DFT results

HT-lithium cobalt oxide was studied in PET-MAD-S 1.6 (machine-learned potential), where its lowest optical phonon at the zone centre (negative if imaginary) equals 229.4 cm⁻¹.
SrCaNCl in R3m (+1.2% biaxial strain in the (0001) plane) was studied in GGA-PBE, where its lowest optical phonon at the zone centre (negative if imaginary) equals 103.7 cm⁻¹ and its mean electronic relative permittivity equals 4.653.
AlGa$_{5}$NSb$_{5}$ in Cm, monoclinic was studied in SevenNet-0 (machine-learned potential), where its lowest optical phonon at the zone centre (negative if imaginary) equals -124.7 cm⁻¹.
ordered Al$_{0.5}$In$_{0.5}$N in Cm, monoclinic (+1.5% biaxial strain in the (001) plane, other dimensions held) was studied in GGA-PBEsol, where its lowest optical phonon at the zone centre (negative if imaginary) equals 95.92 cm⁻¹.
KLaZr$_{2}$O$_{6}$ (potassium lanthanum zirconium oxide) in Pmm2, orthorhombic was studied in GGA-PBE, where its lowest optical phonon at the zone centre (negative if imaginary) equals 46.38 cm⁻¹, its mean electronic relative permittivity equals 4.656 and its long-wavelength refractive index (mean over directions) equals 2.158.
Within PET-MAD-S 1.6 (machine-learned potential), the In-Sn compound InSn in P6$_{3}$/mmc, hexagonal is found to have a lowest optical phonon at the zone centre (negative if imaginary) of 75.22 cm⁻¹.
CuAu-I ordered Ga$_{0.5}$In$_{0.5}$As in P$\bar{4}$m2, tetragonal (at 1.5 GPa) was studied in MACE-MPA-0 (machine-learned potential), where its lowest optical phonon at the zone centre (negative if imaginary) equals 62.18 cm⁻¹.
Within PET-OMAD-S (machine-learned potential), InB$_{4}$P$_{5}$ in Cm, monoclinic is found to have a lowest optical phonon at the zone centre (negative if imaginary) of 80.28 cm⁻¹.